| formula | case | method | remark | s-channel spin population in the atom's projector augmented-wave sphere [electrons] | n_p↑ − n_p↓ within the atomic PAW sphere [electrons] | d-orbital spin population in the atom's PAW sphere [electrons] |
|---|---|---|---|---|---|---|
| InGaZnO4 (amorphous, low density, 5.53 g/cm³) | In atom (neighbours O at 2.08, 2.12, 2.13, 2.15 and 2.25 Å; nearest metal Zn at 2.95 Å; 6.61 Å from the defect) at an O vacancy holding one H (charge 0; as H on metal; the missing O was bonded to 1 In, 1 Ga and 1 Zn; nearest metals Zn at 1.8 Å, In at 2.4 Å, Ga at 2.8 Å, In at 3.2 Å and Zn at 3.4 Å) | LAK on r2SCAN geometries | a learned potential made the glass; it may ionize in a larger cell; this form is never the stable one in HSE06 | 0.002 | 0.000 | 0.000 |